{"compound": "RbYb₂Br₅", "space_group": "I4/mcm", "method": "HSE06 hybrid DFT", "calculated band gap [eV]": 3.45}
{"compound": "Nb₄TcSi", "space_group": "P4/mcc", "method": "r2SCAN meta-GGA", "calculated band gap [eV]": 0.00}